Simulation summary

| compound | symmetry | system | theory | remark | e²qQ/h for ⁶⁹Ga [MHz] | EFG asymmetry (V_xx − V_yy)/V_zz | atomic spin population (Voronoi partitioning) [electrons] | local s-channel spin population (PAW-sphere projection) [electrons] | atomic p spin population ρ_p (PAW sphere) [electrons] | d-orbital spin population in the atom's PAW sphere [electrons] |
|---|---|---|---|---|---|---|---|---|---|---|
| wurtzite GaN | P63mc | B on Ga's site next to F on N's site, charge +1, spin 1/2, about C1 symmetry, nucleus: Ga with 3 N at 1.95 to 1.96 Å, with the most spin | HSE06 | this charge is never the stable one | 26.2 | 0.15 | 0.378 | 0.116 | 0.136 | 0.003 |